Simulation summary

Calculations on MnPdO4 [C2/m, #12] with r2SCAN+D3(BJ) yield a net magnetic moment of 0.50 μB per atom.
With PBEsol, we obtain for Y3ScPt4Ag4 [Cm, #8] (uniaxial strain ε = +1.2% along [100]) a density of states within about 0.4 eV of the Fermi level of 0.482 states/eV per atom, an energy relative to the unstrained cell of 0.903 meV/atom and a uniaxial stress, positive in tension of 1.151 GPa.
Calculations on V5C6 [Cmmm] with r2SCAN yield a density of states within about 0.4 eV of the Fermi level of 0.528 states/eV per atom.
With r2SCAN, we obtain for Nb2NiBi [P2_1/m, #11] ((010) biaxial strain, ε = +1%) a lattice constant a of 6.103 Å, a lattice constant b of 3.653 Å, a lattice constant c of 6.908 Å, a density of 10.21 g/cm³, a mean distance to the nearest neighbour of 2.607 Å and a shortest distance from Ni to its first shell of neighbours of 2.580 Å.
With PET-OMat-S (machine-learned potential), we obtain for LaLuN2 [P4/mmm, #123] a shear modulus (Hill average) of 90.98 GPa, a Young's modulus (Hill average) of 223.8 GPa, an elastic constant C11 of 253.6 GPa, an elastic constant C12 of 81.54 GPa, an elastic constant C13 of 77.28 GPa and an elastic constant C33 of 263.8 GPa.
In experiments on unstrained MoO3 (orthorhombic layer structure, Pbnm, Pnma), the band gap is 3.05 eV (298 K). Calculations on molybdic oxide-II [P2_1/m, #11] ((001) biaxial strain, ε = -1.5%) with HSE06 yield a theoretical band gap of 2.93 eV.
With SevenNet-0 (machine-learned potential), we obtain for K2MgH4 [I4/mmm] a bulk modulus of 29 GPa.
With r2SCAN, we obtain for CuHg2AlTe4 [Pmn21] (-3% uniaxial strain along [100], other dimensions held) a median energy of the optical transitions of 3.663 eV, an energy relative to the unstrained cell of 6.803 meV/atom and a uniaxial stress, positive in tension of -2.310 GPa.
Calculations on Nb2Os3Sn2 [R3m, #160] (uniaxial strain ε = -1% along [0001]) with LDA yield a theoretical band gap of 0.00 eV.
With AM05, we obtain for Li8In [I4/mmm] (remark: doubtful: the k-mesh, or the interpolation on it, may be too coarse) a density of states within about 0.2 eV of the Fermi level of 0.401 states/eV per atom.
Calculations on HfV5Cr2 [I4/mmm] with PBEsol yield a bulk modulus of 191 GPa.
Calculations on C15 KBi2 with LDA yield a volume of 33.8 Å³ per atom.